First-principles data

At the optB88-vdW level, the (001) surface of Y2Pt6Al (space group C2/m, No. 12) (12.0 Å film) shows a work function of 5.08 eV.
According to HSE, a (110) slab of MoP (about 8 Å thick, with As for the outermost P) has a work function of 4.45 eV.
At the rVV10 level, a nanosheet of OsOF3 (space group Cmcm, No. 63) (1 layer) shows a work function of 7.89 eV.
According to vdW-DF-C09, the (110) surface of ZrNbRu2 (space group Fm-3m) (4.5 Å film) has a work function of 3.80 eV.
At the v2-sregTM level, the (100) surface of CaRuBN (space group P4/nmm, No. 129) (7.1 Å film) shows a work function of 3.69 eV.
At the HSE level, the (110) surface of Sc3PdO (space group Cmcm, No. 63) (9.5 Å film) shows a work function of 3.33 eV.
At the GGA-PBEsol level, the (111) surface of fluorite-type AuGa2 (7.0 Å film) shows a work function of 4.21 eV.
At the LDA level, a (0001) slab of Pt2Au (about 14 Å thick ({111} on the underlying cubic axes)) shows a work function of 6.21 eV.
According to r²SCAN, the (001) surface of Nb3CN2 (space group Immm, No. 71) (4.7 Å film) (remark: doubtful) has a work function of 3.55 eV.
According to PBEsol+D3(BJ), the (001) surface of In2Al (space group C2/c, No. 15) (6.7 Å film) has a work function of 4.09 eV.
According to r²SCAN, the (110) surface of MnPd4 (space group I4/m) (12.9 Å film) (remark: not the ground state) has a work function of 4.71 eV.
At the HSE level, the (100) surface of LaTi2Ga4 (space group I4/mmm) (13.7 Å film) shows a work function of 4.35 eV.
At the GGA-PBEsol level, the (001) surface of Ag4Cu (space group C2/m, No. 12) (11.4 Å film) (remark: doubtful: the k-mesh, or the interpolation on it, may be too coarse) shows a work function of 4.32 eV.
At the MS1 level, the (100) surface of ThRuSi3 (space group I4mm, No. 107) (4.2 Å film) shows a work function of 4.17 eV.
At the GGA-PBEsol level, the (111) surface of CaTl3 (space group Pm-3m, No. 221) (22.0 Å film) shows a work function of 3.61 eV.
According to GGA-PBEsol, a (110) slab of Rh5Ni (about 8 Å thick ({100} on the underlying cubic axes), with Pd for the outermost Ni) has a work function of 5.24 eV.
At the N12 level, the (100) surface of Rh3NiB2 (space group C2/m, No. 12) (5.5 Å film) shows a work function of 4.40 eV.
According to rev-vdW-DF2, a (110) slab of HfTiNbSn (about 12 Å thick, with In for the outermost Sn) has a work function of 4.69 eV.
According to GGA-PBEsol, the (11-20) surface of Ga2Al2BAs5 (space group R3m) (5.8 Å film) has a work function of 4.76 eV.
At the GGA-PBEsol level, the (11-20) surface of CoPdNi2 (space group R3m) (3.8 Å film) shows a work function of 4.68 eV.
At the LDA level, the (110) surface of La2AuCu (space group Pmn21, No. 31) (7.9 Å film) shows a work function of 3.21 eV.
According to r²SCAN, the (010) surface of MgTiAu4 (space group Cmmm, No. 65) (8.6 Å film) has a work function of 4.97 eV.
At the r2SCAN+rVV10+SOC level, the (100) surface of BaIr2In5 (space group Immm, No. 71) (10.9 Å film) shows a work function of 3.93 eV.
According to r²SCAN, a (001) slab of SrIrIn2 (about 8 Å thick) has a work function of 3.77 eV.
At the GGA-PBEsol level, the (111) surface of CuSn2 (space group Fm-3m, No. 225) (11.1 Å film) shows a work function of 4.18 eV.
At the LDA level, the (110) surface of ZrRhAs (space group F-43m, No. 216) (6.4 Å film) shows a work function of 4.23 eV.
According to HSE, the (110) surface of V5Se4 (space group I4/m, No. 87) (13.0 Å film) has a work function of 3.96 eV.
According to MS1, the (100) surface of Zr2AuGe2 (space group P4/mbm, No. 127) (13.6 Å film) has a work function of 3.48 eV.
According to HSEsol, a (001) slab of ZrNb2Mo2 (about 9 Å thick (on the ordered crystal's own axes), with Ta for the outermost Mo) has a work function of 4.87 eV.
At the r²SCAN level, the (10-10) surface of BaAu5 (space group P6/mmm, No. 191) (16.0 Å film) shows a work function of 4.47 eV.
According to GGA-PBEsol, the (10-10) surface of Nb6CN2 (space group P-31m, No. 162) (13.8 Å film) has a work function of 3.65 eV.
According to HSE, the (10-10) surface of Sc4Au3Ge (space group R-3m) (6.8 Å film) has a work function of 3.42 eV.